First-principles data

Q: What does r2SCAN give for La3Rh3Ga2 (Cmcm)?
A: The mean Bader charge on lanthanum atoms is 1.29 e, the mean Bader charge on rhodium atoms is -1.31 e and the mean Bader charge on gallium atoms is 0.02 e.

Task: estimate the r²SCAN+rVV10 result for MnSn5Se6 (C2/m).
Answer: average spin moment per Mn atom including induced moments 5 μ_B